Simulation summary

Crystal, Space group, Case, Theory, Result
orthorhombic TiOBr, Pmmn, "tellurium dopant on a bromine site, dopant: Te, 12.5%", LDA, density of states within about 0.4 eV of the Fermi level 0.583 states/eV per atom
trigonal MnNbBr6, P-31m, "sulfur dopant on a bromine site, dopant: S, 16.7%", rev-vdW-DF2, density of states within about 0.4 eV of the Fermi level 0.269 states/eV per atom; spin polarisation near the Fermi level 25.30 %; net spin moment of the cell 4.863 μB; largest spin moment on one atom 4.111 μB
rhombohedral Li2NbBiO6(11-20) surface, R-3, 10.4 Å slab, PBEsol, ionization energy 7.17 eV
rhombohedral In2PAs, R3m, -, PBE, lattice constant a 4.296 Å; lattice constant c 21.11 Å